Simulation summary

When Ti2MoNi (space group Fm-3m) is calculated with LAK, the theoretical VBM–CBM gap is 0.00 eV.

We ran WC on Cs6Au2I3Br (space group C2) and found that its theoretical VBM–CBM gap is 3.32 eV.

We ran hybrid DFT (HSE06) on trigonal GaAl$_{2}$P$_{3}$ (space group P3m1, no. 156) and found that its theoretical VBM–CBM gap is 2.26 eV.

When trigonal SrCa$_{2}$O$_{3}$ (space group P$\bar{3}$m1, no. 164) (at 3 GPa) is calculated with v2-sregTM, the theoretical VBM–CBM gap is 3.41 eV.